Simulation summary

trigonal In2GaNSb2 [P3m1]
functional: r²SCAN
lowest optical phonon at the zone centre (negative if imaginary): 24.30 cm⁻¹